First-principles data

HSE06 (partly with r2SCAN force constants) + T-matrix and Boltzmann transport run on 4H-SiC (space group P63mc, No. 186), Na_Si, 4H polytype, quasi-cubic Si site, charge q = 0, spin moment 3 μ_B, defect density 1 × 10²⁰ cm⁻³, orientational average (remark: the same calculation in r2SCAN missed its lab check; leaves out scattering by the defect's spin or reorientation; the change in the bonds probably reaches beyond the atoms calculated; from a small supercell, whose images affect the defect strongly) finished: κ_lat at 300 K with the defects modeled as pure mass disorder = 459 W/m·K, κ_lat at 300 K with the defect modeled as a pure force-constant perturbation = 180 W/m·K
PBEsol (partly with r2SCAN force constants) + T-matrix and Boltzmann transport run on AlN, Pt_Al, orientationally averaged, 1×10²⁰ cm⁻³ defects in the -3 charge state, Pt displaced from the lattice site on relaxation, without phonon–carrier scattering (remark: the same calculation in r2SCAN missed its lab check on dopants that give free carriers; the defect's scattering is probably a little low) finished: lattice thermal conductivity κ_L at 300 K for a boundary mean free path of 20 nm = 23.0 W/m·K, lattice thermal conductivity κ_L at 300 K for a boundary mean free path of 100 nm = 40.4 W/m·K, lattice thermal conductivity κ_L at 300 K for a boundary mean free path of 1000 nm = 53.6 W/m·K